DFT results

| formula | case | functional | remark | energetically favoured defect charge q throughout the energy gap of 4H-SiC [e] |
|---|---|---|---|---|
| regular Si atom (as a self-trapping site) near the interface of SiO2 on the polar faces of 4H-SiC (model 3) | 1.9 Å inside the a-SiO₂ layer, measured from interface 2 with the C-face (0001̄) of 4H-SiC, site bonded to 4 O atoms | TASK | one site in one model; shallow levels aren't counted | 0.00 |